Computed values

| Compound | Case | Method | Remark | Result |
|---|---|---|---|---|
| wet-etch step in which aqueous OH⁻ breaks the Ga-P bond of the GaP cluster model Ga(OH)₂(H₂O)-PH₂ | microsolvated by 4 additional H2O, c(etchant) = 1 mol/L, bond hydrolysis | PBE0-D3(BJ)/SMD//B3LYP-D4 | this method missed its lab check; includes the metal's uptake of water; the metal may hold too few waters | Gibbs energy of the reactant complex relative to the separated reactants (25 °C) -56.8 kJ/mol; Gibbs energy of the intermediate relative to the separated reactants (with the bond broken and no new group other than water on the metal, 25 °C) 16.4 kJ/mol; Gibbs energy of the product complex relative to the separated reactants (25 °C) -51.0 kJ/mol |
| aqueous cleavage of the Si-O bond of Si(CH3)3-OSi(OH)3 (a cluster model of a silylated oxide or low-k film) by HF with acetic acid | 3 additional explicit water molecules, 1 M preassociated etchant, associative pathway | PBE0-D3(BJ)/SMD//B3LYP-D4 | this method missed its lab check | Gibbs energy of the reactant complex relative to the separated reactants (25 °C) 7.0 kJ/mol; Gibbs energy of the first transition state relative to the separated reactants (Si-F forms and 2 H transfers, 25 °C) 91.2 kJ/mol; Gibbs energy of the intermediate relative to the separated reactants (adduct, 25 °C) 92.3 kJ/mol; Gibbs energy of the second transition state relative to the separated reactants (Si-O breaks and 3 H transfers, 25 °C) 92.9 kJ/mol; Gibbs energy of the product complex relative to the separated reactants (25 °C) 11.6 kJ/mol |
| H₃O⁺-assisted cleavage of the Si-N bond in SiH₃-NHSiH₃ (a model cluster for hydrogen-rich silicon nitride or polysilazane) by aqueous HF | 3 additional explicit water molecules, 1 M preassociated etchant, associative pathway | DLPNO-CCSD(T)/CBS//B3LYP-D4 plus ωB97M-V/SMD solvation | this method missed its lab check | Gibbs energy of the reactant complex relative to the separated reactants (25 °C) 16.5 kJ/mol; Gibbs energy of the first transition state relative to the separated reactants (Si-F forms and H transfer, 25 °C) 26.5 kJ/mol; Gibbs energy of the intermediate relative to the separated reactants (adduct, 25 °C) -26.6 kJ/mol; Gibbs energy of the second transition state relative to the separated reactants (Si-N breaks, 25 °C) -13.5 kJ/mol; Gibbs energy of the product complex relative to the separated reactants (25 °C) -54.6 kJ/mol |
| Si(OSiH₃)₂(OH)-OSiH₃ + OH⁻ + N(CH₃)₄⁺ reaction (aqueous, Si-O cleavage, SiO₂ cluster model) | 3 additional explicit water molecules, 1 M preassociated etchant, associative pathway | LC-ωPBE-D3(BJ)/SMD//B3LYP-D4 | this method missed its lab check | Gibbs energy of the reactant complex relative to the separated reactants (25 °C) -24.5 kJ/mol; Gibbs energy of the first transition state relative to the separated reactants (Si-O forms and H transfer, 25 °C) 41.7 kJ/mol; Gibbs energy of the intermediate relative to the separated reactants (adduct, 25 °C) -4.5 kJ/mol; Gibbs energy of the second transition state relative to the separated reactants (Si-O breaks, 25 °C) 22.0 kJ/mol; Gibbs energy of the product complex relative to the separated reactants (25 °C) -12.5 kJ/mol |
| the aqueous oxidation of the Si-Si bond of Si(OSiH3)(SiH3)2-SiH3 (a cluster model of silicon under its native oxide) by HO2⁻ | 3 further explicit waters, etchant at 1 mol/L, multistep oxidation | r²SCAN-D4/SMD//B3LYP-D4 | this method missed its lab check | Gibbs energy of the reactant complex relative to the separated reactants (25 °C) 21.8 kJ/mol; Gibbs energy of the first intermediate relative to the separated reactants (with the bond whole, 25 °C) 13.6 kJ/mol; Gibbs energy of the second transition state relative to the separated reactants (Si-O forms and Si-O breaks, 25 °C) 21.3 kJ/mol; Gibbs energy of the second intermediate relative to the separated reactants (adduct, 25 °C) -1.3 kJ/mol; Gibbs energy of the third transition state relative to the separated reactants (Si-O forms, Si-Si breaks and O-O breaks, 25 °C) -12.4 kJ/mol; Gibbs energy of the product complex relative to the separated reactants (25 °C) -515.2 kJ/mol |
| wet-etch step in which aqueous HF₂⁻ breaks the Ta-O bond of the Ta₂O₅ cluster model TaO(OH)₂-OTaO(OH)₂ | 1 M etchant, 3 more waters treated explicitly, bond from the metal to the incoming group forms first | LC-ωPBE-D3(BJ)/SMD//B3LYP-D4 | this method missed its lab check; includes the metal's uptake of water; the metal may hold too few waters; forms with a further bridge, which can be much lower, were left out | Gibbs energy of the reactant complex relative to the separated reactants (25 °C) -42.9 kJ/mol; Gibbs energy of the first transition state relative to the separated reactants (Ta-F forms and H transfer, 25 °C) -23.0 kJ/mol; Gibbs energy of the first intermediate relative to the separated reactants (with the bond whole and a new group other than water on the metal, 25 °C) -95.9 kJ/mol; Gibbs energy of the second transition state relative to the separated reactants (Ta-F forms and H transfer, 25 °C) -79.8 kJ/mol; Gibbs energy of the second intermediate relative to the separated reactants (with the bond whole and a new group other than water on the metal, 25 °C) -156.8 kJ/mol; Gibbs energy of the third transition state relative to the separated reactants (2 H transfers, 25 °C) -100.3 kJ/mol |
| Si–O scission (cluster: Si(CH₃)₂(OH)-OSi(OH)₃, model for: low-k SiCOH, etchant: aq. HF with H₃O⁺) | direct mechanism with no adduct intermediate, 3 additional explicit waters, preformed etchant complex at 1 mol/L | ωB97M-V/C-PCM//B3LYP-D4 | this method missed its lab check | Gibbs energy of the reactant complex relative to the separated reactants (25 °C) 15.7 kJ/mol; Gibbs energy of the transition state relative to the separated reactants (Si-F forms, Si-O breaks and 3 H transfers, 25 °C) 85.2 kJ/mol; Gibbs energy of the product complex relative to the separated reactants (25 °C) 5.4 kJ/mol |
| breaking of the Al-O bond by HF(aq) in aluminum silicate modeled as the cluster Al(OH)₂(H₂O)-OSi(OH)₃ | 1 M etchant, 3 more waters treated explicitly, bond from the metal to the incoming group forms first | PBE0-D3(BJ)/SMD//B3LYP-D4 | this method missed its lab check; includes the metal's uptake of water; the metal may hold too few waters; forms with a further bridge, which can be much lower, were left out | Gibbs energy of the reactant complex relative to the separated reactants (25 °C) -19.0 kJ/mol; Gibbs energy of the first transition state relative to the separated reactants (Al-F forms and H transfer, 25 °C) 11.3 kJ/mol; Gibbs energy of the first intermediate relative to the separated reactants (with the bond whole and a new group other than water on the metal, 25 °C) -52.4 kJ/mol; Gibbs energy of the second transition state relative to the separated reactants (H transfer, 25 °C) -16.7 kJ/mol; Gibbs energy of the second intermediate relative to the separated reactants (with the bond whole and a new group other than water on the metal, 25 °C) -24.5 kJ/mol; Gibbs energy of the third transition state relative to the separated reactants (Al-O breaks, 25 °C) -4.8 kJ/mol |
| Si-O acid hydrolysis step in wet etching of Sn silicate with aqueous H₃O⁺ (cluster model Si(OH)₃-OSn(OH)₃) | 3 additional explicit H₂O, etchant at 1 mol L⁻¹, associative reaction path | ωB97M-V/SMD//B3LYP-D4 | this method missed its lab check; includes the metal's uptake of water; the metal may hold too few waters; forms with a further bridge, which can be much lower, were left out | Gibbs energy of the reactant complex relative to the separated reactants (25 °C) -43.4 kJ/mol; Gibbs energy of the first transition state relative to the separated reactants (Si-O forms, 25 °C) 12.8 kJ/mol; Gibbs energy of the first intermediate relative to the separated reactants (adduct, 25 °C) 11.3 kJ/mol; Gibbs energy of the second transition state relative to the separated reactants (H transfer, 25 °C) 20.4 kJ/mol; Gibbs energy of the second intermediate relative to the separated reactants (adduct, 25 °C) 2.5 kJ/mol; Gibbs energy of the third transition state relative to the separated reactants (Si-O breaks, 25 °C) 8.9 kJ/mol |
| the aqueous cleavage of the Si-Si bond of SiH(SiH3)F-SiH3 (a cluster model of silicon) by OH⁻ | 3 further explicit waters, etchant at 1 mol/L, associative path | ωB97M-V/C-PCM//B3LYP-D4 | this method missed its lab check | Gibbs energy of the reactant complex relative to the separated reactants (25 °C) 36.3 kJ/mol; Gibbs energy of the first intermediate relative to the separated reactants (adduct, 25 °C) -23.6 kJ/mol; Gibbs energy of the second transition state relative to the separated reactants (Si-Si breaks, 25 °C) -1.7 kJ/mol; Gibbs energy of the second intermediate relative to the separated reactants (with the bond broken and a new group on the center, 25 °C) -9.7 kJ/mol; Gibbs energy of the product complex relative to the separated reactants (25 °C) -119.1 kJ/mol |
| P–O bond cleavage in PO(OH)₂-OSi(OH)₃ (a cluster model of phosphosilicate glass) by OH⁻ in aqueous solution | 3 additional explicit water molecules, 1 M etchant, direct pathway without adduct formation | r²SCAN-D4/SMD//B3LYP-D4 | this method missed its lab check | Gibbs energy of the reactant complex relative to the separated reactants (25 °C) -98.8 kJ/mol; Gibbs energy of the transition state relative to the separated reactants (P-O forms, P-O breaks and H transfer, 25 °C) 23.9 kJ/mol; Gibbs energy of the product complex relative to the separated reactants (25 °C) -98.3 kJ/mol |
| the aqueous cleavage of the Si-O bond of Si(OH)F2-OSi(OH)3 (a cluster model of SiO2) by HF2⁻ | 3 further explicit waters, etchant at 1 mol/L, associative path | LC-ωPBE-D3(BJ)/SMD//B3LYP-D4 | this method missed its lab check | Gibbs energy of the reactant complex relative to the separated reactants (25 °C) -2.2 kJ/mol; Gibbs energy of the first transition state relative to the separated reactants (Si-F forms and H transfer, 25 °C) 13.6 kJ/mol; Gibbs energy of the first intermediate relative to the separated reactants (adduct, 25 °C) -14.5 kJ/mol; Gibbs energy of the second transition state relative to the separated reactants (Si-F forms and H transfer, 25 °C) 34.2 kJ/mol; Gibbs energy of the second intermediate relative to the separated reactants (adduct, 25 °C) 17.4 kJ/mol; Gibbs energy of the third intermediate relative to the separated reactants (adduct, 25 °C) 2.6 kJ/mol |